Computed values

- PbZnO2 in Pmma: DFT-LDA (remark: doubtful: it includes the strain energy of another functional's geometry) energy of formation -1.16 eV per atom
- face-centered cubic niobium: SCAN density of states within about 0.2 eV of the Fermi level 1.380 states/eV per atom, mean Fermi velocity 5.355 10⁵ m/s